Simulation summary

PBEsol predicts that cubic Ba2ZrTiO6 (space group No. 225) has a ΔE relative to P4/mmm of -18.72 meV/atom.